{"formula": "triclinic Cd4 Hg1 S1 Se5 Zn1", "sg": "P1, no. 1", "xc": "DFT-PBE", "V/N [Å^3/atom]": 28.1}
{"formula": "orthorhombic Cd1 O2 Pd1 (1 1 0)", "sg": "Pmna, no. 53", "case": "7.0 Å thick film", "xc": "DFT-PBEsol", "electron affinity (EA) [eV]": 4.85}
{"formula": "monoclinic O5 S3 W4", "sg": "Cm, no. 8", "xc": "MACE-MPA-0+D3(BJ) (machine-learned potential)", "lowest Γ-point phonon frequency excluding acoustic modes (imaginary reported as negative) [cm⁻¹]": 62.96}
{"formula": "ZnSnSb2", "sg": "I-42d", "case": "In substituting for Sn, 1 in 8", "xc": "optB88-vdW", "remark": "doubtful: it includes the strain energy of another functional's geometry", "substitutional energy [eV]": 0.04}
{"formula": "bcc molybdenum (1 1 0)", "case": "15.7 Å thick film", "expt.": "Mo (bcc, Im-3m): mean surface energy = 2.2 J/m²", "xc": "DFT-PBEsol", "remark": "doubtful: it includes the strain energy of another functional's geometry", "γ_surf [J/m^2]": 3.17}
{"formula": "orthorhombic tantalum pentoxide (0 1 0)", "sg": "Cmmm, no. 65", "case": "6.6 Å thick film", "expt.": "Ta2O5 (phase not stated): electron affinity = 3.3 eV", "xc": "DFT-PBE", "electron affinity (EA) [eV]": 3.70}
{"formula": "L12 Ni3Mn", "sg": "Pm-3m", "expt.": "ordered moment = 3.2 μB (for Mn, ordered alloy)", "xc": "revPBE", "density of states N(E) averaged over approximately E_F ± 0.2 eV [states/eV per atom]": 1.035, "spin polarisation near the Fermi level [%]": 10.46, "largest local spin magnetic moment μ_spin [μ_B]": 3.021}
{"formula": "1T-TiSSe", "sg": "P3m1, no. 156", "case": "two-dimensional crystal, number of layers: 2", "xc": "r²SCAN+SOC", "work function [eV]": 5.58}